Computed values

* AuYO2 (P63/mmc, no. 194), N substitutional on O (N_{O}), -1.5% biaxial strain in the (0001) plane, 1/16 doping: PBE total spin moment per cell 1.001 μB, largest single-site spin moment (m_max) 0.342 μB
* ordered In0.75Ga0.25P0.75Sb0.25 (Pm, no. 6), neutral In self-interstitial (In_{i}), 32-site supercell: PBEsol largest host-atom relaxation distance 2.572 Å